Relaxed structures from a DFT study of these cases:
- W on Zn's site with added H near the interface of amorphous Al2O3 on amorphous InGaZn4O7
- W on Zn's site near the interface of amorphous Al2O3 on amorphous InGaZn4O7

They can include metastable forms and reference structures, such as a clean host or a free molecule. Learned potentials proposed many of the starting structures, and made any amorphous part.

A periodic cell (Al52Ga11HIn11O155WZn43, charge +3), relaxed in r2SCAN:
274
Lattice="11 0 0 0 11 0 0 0 25.5228" pbc="T T T"
O 2.135 0.291 0.004
Al 3.576 1.321 0.011
O 0.325 6.222 0.014
Zn 10.27 7.883 0.032
Zn 0.531 1.363 0.094
Zn 3.574 4.319 0.098
Zn 2.422 6.789 0.108
O 8.37 7.691 0.101
O 5.536 3.941 0.18
Zn 5.035 8.607 0.349
Al 10.628 4.615 0.358
Ga 6.597 0.487 0.474
In 7.423 5.742 0.635
O 6.903 9.709 0.567
O 3.132 8.744 0.731
Zn 8.619 2.251 1.374
O 2.938 5.57 1.444
O 5.923 7.157 1.408
O 3.961 1.855 1.667
O 10.438 1.54 1.768
O 7.742 3.912 2.035
O 6.847 1.334 2.095
O 10.801 4.412 2.149
In 7.669 8.403 2.06
In 5.696 3.142 2.286
Zn 4.434 6.427 2.39
Zn 2.447 8.86 2.542
Zn 1.301 5.622 2.556
O 8.6 6.556 2.584
Zn 10.713 10.808 2.557
O 9.486 9.377 2.749
Ga 3.104 0.915 3.001
O 1.019 7.525 2.997
O 1.704 10.631 2.956
Zn 0.347 2.68 3.17
O 4.865 4.792 3.331
Zn 10.156 7.562 3.535
In 8.961 4.67 3.582
O 3.811 7.821 3.637
O 6.931 9.52 3.648
Zn 6.369 0.5 3.766
O 2.175 2.312 3.841
O 4.42 10.881 3.792
Zn 5.268 8.856 4.372
O 5.375 2.395 4.458
O 1.927 5.291 4.474
Ga 8.718 9.97 4.473
O 10.357 0.118 4.673
In 3.432 3.771 4.714
Zn 2.237 7.206 4.654
O 10.236 3.197 4.75
Zn 5.759 5.716 4.824
O 9.959 6.008 4.944
Zn 1.154 10.577 4.902
O 7.789 0.425 5.198
O 7.543 4.855 5.218
O 9.222 8.381 5.293
O 6.505 7.358 5.464
Zn 4.487 0.67 5.578
O 1.686 8.81 5.666
Zn 9.552 1.579 5.828
In 0.38 4.734 5.831
Ga 8.295 6.688 5.773
O 4.672 4.66 6.098
O 2.59 0.212 6.16
In 6.448 3.222 6.213
O 4.717 9.561 6.2
O 1.896 3.504 6.719
O 5.457 1.395 7.048
In 10.618 8.315 7.019
W 3.001 9.336 7.018
Zn 7.189 0.298 7.079
Zn 1.638 1.586 7.085
O 8.141 2.137 7.207
O 3.3 7.591 7.206
Zn 6.063 8.205 7.174
O 0.518 6.24 7.384
O 10.809 1.393 7.62
O 8.635 6.841 7.617
Zn 4.735 5.255 7.937
O 6.999 9.678 8.082
O 6.295 4.082 8.183
O 1.708 9.67 8.248
Zn 2.105 6.623 8.43
O 5.686 6.847 8.489
H 5.082 9.988 8.49
Zn 4.39 1.335 8.636
Ga 2.093 3.717 8.596
O 4.128 10.195 8.629
Zn 9.906 2.798 8.659
Zn 7.384 5.693 8.782
Zn 7.171 2.567 8.941
Zn 10.25 5.73 8.908
Zn 0.244 10.924 8.868
O 2.643 1.996 8.986
O 3.189 5.075 9.109
In 8.542 8.638 9.123
O 8.842 4.429 9.295
O 0.473 4.005 9.4
O 9.682 10.257 9.835
O 5.815 1.491 9.988
O 2.479 7.552 10.025
O 8.71 2.092 10.165
O 10.492 7.151 10.22
O 7.639 7.203 10.33
Zn 5.649 7.351 10.362
O 1.298 0.06 10.55
In 2.822 9.541 10.633
Ga 8.675 0.437 10.918
Zn 5.606 10.589 10.874
Ga 8.507 3.753 11.16
Zn 3.484 5.293 11.169
Ga 1.063 7.256 11.157
O 4.765 8.845 11.197
In 2.278 1.753 11.329
O 6.682 4.028 11.303
Ga 5.468 2.653 11.385
Zn 0.437 4.429 11.378
O 7.356 10.296 11.361
O 3.775 3.344 11.486
O 3.872 0.251 11.585
Zn 10.856 10.066 11.639
Zn 8.991 7.009 11.719
O 9.647 5.037 11.85
O 5.016 6.21 11.911
O 0.589 2.695 12.148
O 1.715 5.769 12.107
O 1.248 8.815 12.095
O 9.717 0.406 12.419
O 9.479 8.642 12.695
Zn 6.494 5.356 12.799
O 8.411 2.697 12.886
Zn 4.773 7.865 12.978
O 5.616 1.715 13.123
Zn 7.921 9.684 13.134
Ga 10.131 2.055 13.229
Al 4.17 0.548 13.311
O 2.903 1.675 13.534
O 8.004 6.296 13.608
Zn 9.692 5.382 13.824
Zn 0.034 8.554 13.802
Zn 4.219 3.286 13.923
O 3.062 7.556 13.899
Al 2.057 6.091 14.073
O 6.348 8.42 14.08
Ga 7.094 2.469 14.15
Zn 1.462 2.78 14.214
O 2.657 4.419 14.247
O 0.284 6.658 14.317
O 4.22 10.083 14.308
O 10.434 3.774 14.441
O 6.152 4.101 14.356
O 0.148 1.334 14.533
O 7.191 10.74 14.598
O 1.247 9.689 14.822
Al 2.869 8.98 14.927
Al 7.583 7.413 14.95
Al 5.786 9.819 15.259
Al 0.337 0.018 15.589
O 7.786 1.945 15.777
O 9.067 7.842 15.816
O 4.206 2.889 15.883
O 9.681 10.429 15.95
Al 8.12 0.233 15.995
Al 6.036 4.925 15.998
O 4.378 5.487 16.052
O 1.942 6.037 16.061
Al 0.29 6.694 16.148
Al 10.69 3.759 16.162
Al 2.979 4.279 16.158
O 6.744 6.52 16.172
O 1.413 3.235 16.294
O 5.277 0.15 16.555
O 3.221 8.496 16.561
O 10.174 5.435 16.678
O 6.455 8.977 16.69
O 7.44 4.245 16.949
Al 9.73 8.97 16.967
O 0.862 0.502 17.117
Al 4.723 1.749 17.079
O 0.354 8.229 17.067
O 9.781 2.873 17.307
Al 3.457 6.376 17.388
Al 7.893 2.568 17.541
Al 1.543 1.98 17.592
Al 8.62 5.389 17.615
O 7.703 0.122 17.737
Al 6.384 7.503 17.773
Al 1.973 8.676 17.807
O 3.216 1.535 17.992
O 3.064 4.619 17.952
Al 6.069 10.284 17.976
O 6.046 2.456 18.1
O 4.984 6.562 18.391
O 7.747 6.621 18.543
O 2.392 7.177 18.586
O 9.43 9.457 18.656
O 2.235 10.025 18.868
O 1.016 2.927 18.979
O 5.907 8.843 19.045
Al 8.9 0.183 19.246
O 8.673 1.957 19.166
Al 10.124 3.081 19.167
O 9.143 4.609 19.164
O 5.089 0.194 19.314
Al 3.317 0.352 19.286
Al 2.446 4.153 19.514
Al 5.67 3.107 19.688
O 6.391 4.7 20.039
O 1.072 5.301 20.049
Al 5.12 5.933 20.034
O 3.883 3.084 20.146
O 0.679 8.419 20.14
Al 9.953 8.526 20.051
Al 8.097 5.653 20.168
O 10.635 0.285 20.252
Al 1.96 6.963 20.296
Al 1.145 10.158 20.398
O 9.264 7.027 20.474
Al 4.974 8.649 20.538
O 3.508 5.571 20.625
O 7.72 10.778 20.552
O 2.401 0.443 20.803
Al 6.082 0.349 20.859
O 10.46 3.057 21.01
O 3.248 8.334 20.952
O 5.899 2.082 21.128
O 5.78 7.156 21.152
Al 0.488 4.42 21.432
O 5.227 9.995 21.632
Al 10.703 1.438 21.684
O 9.511 9.204 21.663
Al 4.275 2.608 21.851
O 8.299 5.578 22.037
O 2.084 3.822 22.08
O 1.752 6.643 22.122
Al 8.956 7.32 22.189
Al 8.339 10.467 22.225
O 0.904 10.092 22.351
O 9.195 1.099 22.531
Al 3.221 5.341 22.489
Al 2.305 0.328 22.581
Al 2.9 8.085 22.706
O 3.924 1.15 22.79
O 4.644 4.073 22.826
O 7.538 7.997 22.928
O 6.778 0.322 22.975
O 1.024 1.619 22.98
O 10.718 4.894 22.984
Al 5.899 7.221 23.029
O 4.131 6.842 23.152
Al 8.896 4.605 23.34
Al 10.547 9.373 23.32
O 7.512 3.385 23.397
O 10.338 7.523 23.353
Al 5.004 10.561 23.36
Al 7.852 1.66 23.525
O 3.194 9.846 23.48
Al 0.75 6.375 23.644
Al 1.602 3.284 23.776
O 8.883 9.933 23.91
Al 5.995 4.228 23.965
O 2.243 5.144 24.137
O 5.673 8.864 24.068
O 6.468 5.894 24.155
O 1.85 7.88 24.182
Al 7.57 8.894 24.508
O 2.965 2.735 24.776
Al 2.046 9.549 24.99
O 5 0.395 25.066
O 0.346 3.215 25.09
O 9.03 4.782 25.125
O 0.22 9.552 25.074
O 7.968 1.459 25.252

A periodic cell (Al52Ga11HIn11O155WZn43, charge +3), relaxed in r2SCAN:
274
Lattice="11 0 0 0 11 0 0 0 25.5228" pbc="T T T"
Al 3.56 1.316 0.009
O 0.311 6.216 0.012
Zn 10.257 7.878 0.035
Zn 0.514 1.358 0.086
Zn 3.56 4.317 0.093
Zn 2.405 6.787 0.108
O 8.358 7.689 0.109
O 5.519 3.929 0.175
Zn 5.015 8.607 0.343
Al 10.61 4.609 0.354
Ga 6.581 0.48 0.477
In 7.409 5.741 0.637
O 6.887 9.703 0.567
O 3.113 8.741 0.734
Zn 8.604 2.236 1.377
O 2.918 5.561 1.438
O 5.899 7.157 1.403
O 3.942 1.836 1.668
O 10.421 1.526 1.76
O 7.725 3.899 2.025
O 6.835 1.316 2.101
O 10.775 4.401 2.143
In 7.638 8.399 2.065
In 5.682 3.129 2.272
Zn 4.407 6.429 2.383
Zn 1.275 5.614 2.543
Zn 2.413 8.844 2.542
Zn 10.68 10.793 2.549
O 8.552 6.54 2.594
O 9.453 9.364 2.753
Ga 3.078 0.899 3.002
O 0.984 7.511 2.981
O 1.673 10.618 2.951
Zn 0.326 2.668 3.16
O 4.856 4.793 3.308
Zn 10.125 7.549 3.528
In 8.928 4.647 3.582
O 3.776 7.808 3.639
O 6.898 9.514 3.66
Zn 6.328 0.509 3.787
O 2.15 2.297 3.839
O 4.384 10.86 3.803
O 5.358 2.392 4.411
Zn 5.244 8.825 4.375
O 1.902 5.271 4.454
Ga 8.682 9.962 4.481
O 10.315 0.106 4.667
O 10.206 3.182 4.735
In 3.42 3.764 4.67
Zn 2.207 7.187 4.665
Zn 5.752 5.699 4.804
O 9.925 5.99 4.933
Zn 1.102 10.539 4.891
O 7.761 0.422 5.215
O 7.512 4.808 5.244
O 9.192 8.364 5.293
O 6.487 7.333 5.483
Zn 4.422 0.546 5.612
O 1.546 8.755 5.661
Zn 9.534 1.572 5.822
In 0.355 4.718 5.808
Ga 8.272 6.658 5.776
O 4.65 4.657 6.066
O 2.522 0.124 6.168
In 6.391 3.157 6.184
O 4.65 9.485 6.207
O 1.851 3.496 6.712
O 5.422 1.31 6.997
In 10.622 8.293 6.976
W 2.926 9.271 7.032
Zn 7.159 0.292 7.102
Zn 1.708 1.563 7.136
O 3.214 7.503 7.108
O 8.129 2.154 7.213
Zn 6.034 8.202 7.187
O 0.474 6.226 7.372
O 10.837 1.371 7.599
O 8.62 6.764 7.611
Zn 4.656 5.262 7.896
O 6.992 9.656 8.081
O 5.865 3.728 8.247
O 1.562 9.551 8.21
Zn 2.039 6.646 8.44
O 5.688 6.773 8.492
H 4.919 10.06 8.452
Zn 4.613 2.079 8.583
Ga 2.008 3.759 8.575
O 3.955 10.019 8.612
Zn 9.951 2.74 8.676
Zn 10.155 5.715 8.864
Zn 7.351 5.79 8.872
Zn 0.237 10.919 8.864
O 2.719 2.089 8.951
Zn 7.309 2.685 8.968
In 8.617 8.669 9.042
O 3.117 5.098 9.106
O 8.657 4.42 9.272
O 0.373 4.015 9.377
O 9.683 10.292 9.861
O 5.885 1.513 10.007
O 2.499 7.567 10.02
O 8.805 2.12 10.211
O 10.503 7.118 10.194
O 7.65 7.298 10.308
Zn 5.656 7.4 10.361
O 1.335 0.09 10.504
In 2.849 9.563 10.618
Zn 5.617 10.645 10.795
Ga 8.685 0.459 10.962
Ga 1.07 7.269 11.137
Ga 8.5 3.756 11.211
Zn 3.494 5.305 11.156
O 4.796 8.891 11.186
In 2.324 1.772 11.3
O 6.684 4.05 11.34
Ga 5.502 2.648 11.412
Zn 0.435 4.445 11.385
O 7.333 10.387 11.434
O 3.809 3.36 11.47
O 3.885 0.27 11.584
Zn 10.892 10.11 11.626
Zn 8.997 7.046 11.696
O 9.641 5.057 11.828
O 5.02 6.243 11.896
O 0.623 2.708 12.135
O 1.718 5.781 12.095
O 1.25 8.832 12.07
O 9.765 0.424 12.438
O 9.477 8.659 12.69
Zn 6.478 5.387 12.817
O 8.423 2.696 12.905
Zn 4.774 7.9 12.967
O 5.628 1.728 13.147
Zn 7.906 9.677 13.145
Ga 10.161 2.076 13.232
Al 4.185 0.553 13.307
O 2.925 1.691 13.53
O 8.006 6.315 13.603
Zn 9.697 5.414 13.814
Zn 0.035 8.574 13.784
Zn 4.234 3.293 13.933
O 3.062 7.573 13.888
Al 2.062 6.105 14.067
O 6.347 8.427 14.084
Ga 7.101 2.481 14.168
Zn 1.489 2.792 14.207
O 2.672 4.435 14.241
O 0.289 6.678 14.307
O 4.223 10.09 14.306
O 10.446 3.803 14.422
O 6.161 4.117 14.364
O 0.162 1.371 14.556
O 7.192 10.742 14.615
O 1.247 9.707 14.807
Al 2.867 8.994 14.923
Al 7.583 7.423 14.954
Al 5.783 9.827 15.268
Al 0.342 0.032 15.588
O 7.789 1.951 15.79
O 9.066 7.857 15.816
O 4.215 2.906 15.893
Al 8.121 0.238 16.005
Al 6.035 4.934 16.007
O 9.688 10.444 15.954
Al 10.695 3.77 16.147
O 4.379 5.503 16.054
O 1.942 6.048 16.053
Al 0.29 6.707 16.139
Al 2.982 4.293 16.158
O 6.751 6.525 16.176
O 1.419 3.248 16.29
O 5.273 0.157 16.561
O 3.216 8.51 16.556
O 10.172 5.447 16.666
O 6.44 8.977 16.697
O 7.439 4.254 16.953
Al 9.734 8.983 16.967
O 0.872 0.507 17.117
Al 4.725 1.757 17.085
O 0.357 8.24 17.06
O 9.786 2.888 17.299
Al 3.456 6.386 17.39
Al 7.897 2.582 17.545
Al 1.546 1.99 17.587
Al 8.622 5.399 17.612
O 7.7 0.114 17.742
Al 6.383 7.508 17.779
Al 1.972 8.686 17.805
O 3.216 1.544 17.994
O 3.062 4.63 17.952
Al 6.062 10.286 17.982
O 6.05 2.46 18.106
O 4.982 6.567 18.394
O 7.746 6.626 18.546
O 2.389 7.186 18.585
O 9.431 9.458 18.658
O 2.231 10.03 18.872
O 1.017 2.932 18.975
O 5.905 8.847 19.053
Al 8.896 0.184 19.247
O 8.681 1.958 19.155
Al 10.129 3.087 19.16
O 9.142 4.612 19.159
O 5.083 0.199 19.317
Al 3.31 0.36 19.289
Al 2.444 4.159 19.513
Al 5.666 3.109 19.693
O 6.387 4.703 20.039
O 1.066 5.305 20.046
Al 5.115 5.934 20.036
O 3.878 3.086 20.145
O 0.674 8.422 20.141
Al 9.948 8.525 20.054
Al 8.094 5.653 20.166
O 10.628 0.285 20.254
Al 1.952 6.967 20.295
Al 1.139 10.16 20.4
O 9.262 7.025 20.476
Al 4.966 8.65 20.541
O 3.502 5.571 20.624
O 7.714 10.784 20.553
O 2.393 0.446 20.806
Al 6.076 0.35 20.864
O 10.456 3.059 21.004
O 3.239 8.333 20.953
O 5.891 2.084 21.132
O 5.771 7.157 21.156
Al 0.481 4.423 21.429
O 5.217 9.996 21.633
Al 10.693 1.441 21.683
O 9.5 9.204 21.664
Al 4.264 2.607 21.851
O 8.288 5.576 22.035
O 2.075 3.821 22.077
O 1.742 6.642 22.12
Al 8.946 7.318 22.19
Al 8.331 10.469 22.226
O 0.895 10.091 22.355
O 9.187 1.101 22.534
Al 3.211 5.341 22.489
Al 2.295 0.328 22.584
Al 2.889 8.084 22.706
O 3.914 1.15 22.791
O 4.633 4.072 22.825
O 7.53 7.99 22.934
O 6.768 0.322 22.972
O 1.013 1.619 22.979
O 10.707 4.892 22.98
Al 5.888 7.219 23.032
O 4.119 6.84 23.154
Al 8.884 4.603 23.338
Al 10.536 9.37 23.322
O 7.501 3.384 23.395
O 10.327 7.521 23.353
Al 4.993 10.559 23.361
Al 7.839 1.659 23.526
O 3.184 9.843 23.48
Al 0.739 6.372 23.642
Al 1.59 3.284 23.774
O 8.871 9.932 23.911
Al 5.983 4.224 23.964
O 2.23 5.141 24.134
O 5.662 8.862 24.066
O 6.454 5.891 24.159
O 1.837 7.877 24.181
Al 7.56 8.89 24.511
O 2.95 2.731 24.776
Al 2.032 9.545 24.989
O 4.986 0.39 25.066
O 0.33 3.211 25.085
O 9.014 4.784 25.121
O 0.206 9.547 25.076
O 7.949 1.455 25.252
O 2.119 0.287 25.517

A periodic cell (Al52Ga11HIn11O155WZn43, charge +5), relaxed in r2SCAN:
274
Lattice="11 0 0 0 11 0 0 0 25.5228" pbc="T T T"
O 2.147 0.274 0.026
Al 3.582 1.311 0.007
Zn 3.61 4.313 0.02
O 0.347 6.196 0.011
Zn 0.532 1.335 0.078
Zn 2.458 6.778 0.082
O 8.391 7.689 0.144
O 5.577 3.947 0.163
Al 10.633 4.601 0.35
Zn 5.056 8.622 0.341
Ga 6.612 0.496 0.467
In 7.409 5.74 0.573
O 6.93 9.719 0.59
O 3.16 8.733 0.701
Zn 8.616 2.3 1.362
O 3.009 5.543 1.406
O 5.975 7.165 1.408
O 3.961 1.879 1.666
O 10.428 1.552 1.782
O 6.843 1.365 2.092
O 7.753 3.963 2.062
In 7.67 8.426 2.09
In 5.703 3.177 2.248
O 10.792 4.432 2.163
Zn 4.475 6.429 2.344
Zn 1.375 5.56 2.474
Zn 2.45 8.896 2.479
Zn 10.668 10.829 2.565
O 8.637 6.605 2.669
O 1.095 7.477 2.842
O 9.519 9.336 2.909
O 1.692 10.652 2.923
Ga 3.078 0.945 2.978
Zn 0.334 2.704 3.163
Zn 10.262 7.506 3.294
O 4.922 4.834 3.355
In 8.955 4.75 3.617
O 3.857 7.852 3.558
O 6.944 9.539 3.705
Zn 6.372 0.558 3.771
O 4.406 10.935 3.813
O 2.165 2.333 3.863
Zn 5.197 8.978 4.317
O 1.953 5.294 4.444
O 5.377 2.435 4.477
Zn 2.315 7.202 4.54
Ga 8.72 10.023 4.561
O 10.345 0.201 4.696
In 3.478 3.79 4.687
O 10.216 3.318 4.765
Zn 5.798 5.782 4.836
Zn 1.128 10.555 4.84
O 10.05 6.322 5.075
O 7.765 0.502 5.208
O 7.618 4.978 5.29
O 1.576 8.731 5.465
Zn 4.423 0.688 5.595
O 6.492 7.412 5.571
Zn 9.515 1.642 5.842
In 0.413 4.768 5.8
O 9.083 8.669 5.777
Ga 8.274 6.83 5.896
O 4.712 4.686 6.107
O 2.48 0.196 6.178
In 6.452 3.263 6.194
O 4.494 9.533 6.174
In 10.871 8.037 6.578
O 1.899 3.544 6.734
Zn 1.575 1.639 7.049
Zn 7.158 0.358 7.09
O 5.376 1.396 7.073
Zn 6.01 8.477 7.106
W 2.846 9.426 7.135
O 8.061 2.196 7.192
O 3.092 7.647 7.242
O 0.504 6.204 7.432
O 10.756 1.432 7.617
O 8.665 6.927 7.757
O 1.014 9.445 7.8
Zn 4.76 5.21 7.953
O 7.016 9.745 8.096
O 6.378 4.22 8.2
H 4.395 7.451 8.431
Zn 2.063 6.561 8.5
O 5.31 7.123 8.508
Ga 2.139 3.703 8.618
Zn 4.325 1.191 8.662
Zn 9.97 2.792 8.734
O 3.516 10.153 8.654
Zn 0.229 10.937 8.838
Zn 7.136 2.585 8.943
Zn 7.542 5.622 8.853
O 2.598 1.957 8.961
Zn 10.294 5.713 9.008
O 3.233 5.08 9.117
In 8.388 8.625 9.236
O 8.928 4.354 9.336
O 0.537 4.044 9.432
O 9.662 10.182 9.713
O 5.794 1.446 9.953
O 2.387 7.579 10.031
O 8.666 2.032 10.14
O 7.543 7.03 10.301
O 10.418 7.175 10.256
Zn 5.635 7.28 10.507
O 1.253 10.98 10.505
Ga 8.643 0.348 10.813
In 2.787 9.494 10.788
Zn 5.6 10.517 10.789
Ga 8.5 3.662 11.213
Zn 3.446 5.216 11.246
Ga 1 7.239 11.196
O 4.744 8.804 11.237
O 7.375 10.09 11.173
In 2.234 1.696 11.304
O 6.668 3.967 11.275
Ga 5.435 2.598 11.373
O 3.738 3.28 11.398
Zn 0.43 4.38 11.438
O 3.875 0.221 11.55
Zn 10.804 10.005 11.635
Zn 8.937 6.927 11.76
O 9.625 4.984 11.864
O 4.982 6.136 11.973
O 0.504 2.595 12.059
O 1.687 5.744 12.1
O 1.2 8.787 12.148
O 9.613 0.328 12.36
O 9.432 8.597 12.663
Zn 6.483 5.265 12.825
O 8.389 2.637 12.892
O 5.598 1.669 13.094
Zn 4.766 7.806 13.055
Zn 7.897 9.687 13.088
Ga 10.103 1.965 13.203
Al 4.153 0.511 13.291
O 2.88 1.644 13.477
O 7.992 6.248 13.593
Zn 4.208 3.242 13.947
Zn 9.68 5.312 13.857
O 3.034 7.519 13.892
Zn 10.929 8.504 13.866
Al 2.039 6.051 14.1
O 6.356 8.403 14.058
Ga 7.07 2.392 14.16
Zn 1.445 2.707 14.24
O 2.635 4.369 14.218
O 0.261 6.603 14.309
O 4.197 10.046 14.29
O 0.163 1.219 14.443
O 10.436 3.686 14.428
O 6.139 4.034 14.362
O 7.168 10.741 14.552
O 1.207 9.62 14.833
Al 7.584 7.389 14.937
Al 2.838 8.943 14.929
Al 5.776 9.799 15.248
Al 0.315 10.966 15.584
O 7.787 1.905 15.773
O 9.094 7.812 15.76
O 4.167 2.825 15.872
O 9.655 10.382 15.93
Al 8.096 0.188 15.988
Al 6.035 4.892 16.005
O 4.368 5.434 16.03
O 1.929 5.992 16.044
O 6.728 6.496 16.141
Al 0.277 6.652 16.15
Al 10.675 3.71 16.159
Al 2.964 4.234 16.156
O 1.399 3.185 16.28
O 5.279 0.116 16.539
O 10.157 5.387 16.649
O 3.215 8.459 16.552
O 6.503 8.962 16.662
O 7.438 4.209 16.942
Al 9.718 8.929 16.963
O 0.832 0.48 17.1
Al 4.711 1.71 17.082
O 0.341 8.181 17.072
O 9.768 2.832 17.308
Al 3.464 6.334 17.383
Al 7.884 2.519 17.545
Al 1.531 1.94 17.597
Al 8.624 5.337 17.619
O 7.699 0.117 17.734
Al 6.392 7.475 17.755
Al 1.967 8.638 17.807
O 3.056 4.583 17.937
O 3.204 1.496 17.987
Al 6.076 10.258 17.968
O 6.034 2.431 18.088
O 4.999 6.516 18.366
O 7.762 6.596 18.512
O 2.4 7.139 18.576
O 9.421 9.433 18.645
O 2.228 9.999 18.852
O 1.009 2.901 18.973
O 5.896 8.81 19.014
Al 8.904 0.161 19.248
O 8.664 1.935 19.177
Al 10.119 3.05 19.174
O 9.153 4.585 19.167
O 5.092 0.163 19.299
Al 3.318 0.315 19.28
Al 2.447 4.123 19.505
Al 5.674 3.09 19.681
O 6.402 4.683 20.033
O 1.081 5.273 20.045
Al 5.132 5.917 20.024
Al 9.954 8.507 20.043
O 3.887 3.067 20.133
O 0.681 8.392 20.126
O 10.637 0.258 20.244
Al 8.104 5.633 20.164
Al 1.966 6.936 20.287
Al 1.149 10.13 20.389
O 9.25 7.017 20.464
Al 4.979 8.636 20.525
O 3.52 5.557 20.615
O 7.721 10.748 20.55
Al 6.086 0.331 20.842
O 2.405 0.419 20.793
O 3.252 8.322 20.937
O 10.466 3.03 21.014
O 5.899 2.061 21.118
O 5.793 7.146 21.139
Al 0.502 4.388 21.425
O 5.242 9.977 21.627
Al 10.71 1.409 21.68
O 9.52 9.182 21.664
Al 4.272 2.59 21.839
O 8.32 5.556 22.035
O 2.101 3.795 22.075
O 1.763 6.625 22.113
Al 8.964 7.301 22.184
Al 8.34 10.442 22.224
O 0.917 10.069 22.342
O 9.207 1.068 22.53
Al 3.235 5.329 22.472
Al 2.317 0.31 22.569
Al 2.904 8.075 22.691
O 3.934 1.132 22.784
O 4.655 4.056 22.815
O 7.555 7.975 22.943
O 6.789 0.305 22.989
O 1.029 1.594 22.985
O 10.745 4.86 22.988
Al 5.907 7.221 23.014
O 4.14 6.838 23.144
Al 8.926 4.574 23.323
Al 10.556 9.36 23.306
O 7.537 3.365 23.383
O 10.347 7.5 23.355
Al 5.018 10.557 23.354
Al 7.87 1.639 23.521
O 3.206 9.835 23.475
Al 0.769 6.353 23.632
Al 1.605 3.262 23.767
Al 6.022 4.211 23.925
O 8.897 9.915 23.914
O 2.263 5.13 24.126
O 6.468 5.884 24.133
O 5.699 8.863 24.074
O 1.853 7.868 24.171
Al 7.587 8.883 24.516
O 2.975 2.715 24.759
Al 2.058 9.539 24.971
O 5.01 0.385 25.077
O 0.361 3.196 25.107
O 9.035 4.767 25.119
O 0.231 9.546 25.069
O 7.989 1.465 25.257
Zn 10.293 7.856 25.504
